Calculated properties

DFT-r2SCAN predicts that an O atom (bonded to 1 In and 2 Ga; 2.72 Å from the defect) at interstitial H (charge -1; as H on metal; nearest metals In at 1.8 Å, Ga at 2.5 Å, Ga at 2.7 Å, Ga at 2.9 Å and Ga at 3.0 Å) in amorphous oxide of In and Ga in the atomic ratio 1:5 (remark: such values missed their lab check; a learned potential made the glass; usually not the lowest form at this charge; the sign means little, as η is near 1) has a ¹⁷O QCC (C_Q) of 5.00 MHz and an asymmetry parameter of the nuclear quadrupole interaction of 0.90.

LAK on r2SCAN geometries predicts that an O atom (bonded to 4 In at 2.11 to 2.33 Å) in amorphous In-Ga oxide (In:Ga = 1:1) (defect-free, quenched sample 8) (remark: such values missed their lab check; a learned potential made the glass) has a ¹⁷O QCC (C_Q) of -1.51 MHz.

LAK on r2SCAN geometries gives an O atom (bonded to 3 In at 2.07 to 2.22 Å) in amorphous oxide of In and Zn in the atomic ratio 5:1 (defect-free, quenched sample 4) (remark: such values missed their lab check; a learned potential made the glass) a ¹⁷O QCC (C_Q) of 5.17 MHz.

DFT-r2SCAN gives an O atom (bonded to 1 In and 2 Ga; 3.52 Å from the defect) at interstitial H (charge +1; as a hydroxyl; nearest metals Ga at 2.3 Å, Zn at 2.5 Å, In at 2.6 Å, Ga at 3.0 Å and In at 3.2 Å) in amorphous 2:3:1 indium-gallium-zinc oxide (remark: such values missed their lab check; a learned potential made the glass) a ¹⁷O QCC (C_Q) of 5.06 MHz and an asymmetry parameter of the nuclear quadrupole interaction of 0.26.

LAK on r2SCAN geometries predicts that an O atom (bonded to 1 Ga and 2 Zn at 1.82 to 1.98 Å) in amorphous oxide of Ga and Zn in the atomic ratio 1:2 (defect-free, quenched sample 6) (remark: such values missed their lab check; a learned potential made the glass; the sign means little, as η is near 1) has a ¹⁷O QCC (C_Q) of 4.70 MHz.

HSE06 on r2SCAN geometries predicts that an O atom (bonded to 4 In; to 3 In without the defect; 2.80 Å from the defect) at an O vacancy with one H 2.8 Å away (charge -1; as H on metal; the missing O was bonded to 3 In; the metals nearest to the vacant site are In at 1.4 Å, Zn at 2.0 Å, Zn at 2.4 Å, In at 2.5 Å and Zn at 3.2 Å) in amorphous oxide of In and Zn in the atomic ratio 2:1 (remark: such values missed their lab check; a learned potential made the glass; the structure isn't a minimum in HSE06; it may ionize in a larger cell; metals trap two of the electrons, and in HSE06 such forms are almost never as stable as charge +1) has a ¹⁷O QCC (C_Q) of 3.35 MHz.

LAK on r2SCAN geometries predicts that an O atom (bonded to 4 In at 2.07 to 2.39 Å) in amorphous oxide of In and Ga in the atomic ratio 2:1 (defect-free, quenched sample 8) (remark: such values missed their lab check; a learned potential made the glass) has a ¹⁷O QCC (C_Q) of 0.88 MHz.

DFT-r2SCAN predicts that an O atom (bonded to 1 In and 2 Ga; 3.27 Å from the defect) at interstitial H (charge -1; as H on metal; nearest metals Ga at 1.7 Å, In at 1.9 Å, Ga at 3.0 Å, Ga at 3.3 Å and In at 3.3 Å) in amorphous oxide of In and Ga in the atomic ratio 1:2 (remark: such values missed their lab check; a learned potential made the glass; usually not the lowest form at this charge) has a ¹⁷O QCC (C_Q) of 5.01 MHz and an asymmetry parameter of the nuclear quadrupole interaction of 0.36.